InGaAsSb (R3m), +1% biaxial strain in the (10-10) plane by GGA-PBEsol -> length of lattice vector c 21.55 angstrom, density 5.479 g/cc, avg. NN distance rNN 2.613 angstrom, minimum first-shell coordination distance d_min of Ga 2.574 angstrom, maximum first-shell Ga–neighbour separation r_max 2.662 angstrom, perpendicular strain ε⊥ along the (101̄0) normal -0.867 %